First-principles data

PBE run on hexagonal YZrBSe (P6₃mc, No. 186) finished: average volume per atom = 19.6 Å3/atom
r2SCAN run on Y12Ru2Cu2Ag3 (Immm) finished: net spin moment = 0.00 μB per atom
HSEsol run on hexagonal Hg₂MoSe₂ (P6₃/mmc, No. 194) finished: formation energy per atom = -0.45 eV per atom
PBE run on tetragonal NaCeSi₂N₄ (I4̄, No. 82) finished: calculated Eg = 0.20 eV